When a two-dimensional crystal of Mn2AsPSe6 is calculated with r2SCAN+rVV10, the maximum atom-resolved spin moment is 3.939 Bohr magnetons.
We ran PBE+U on Cr3BTeO9 (P63) and found that its maximum atom-resolved spin moment is 2.960 Bohr magnetons.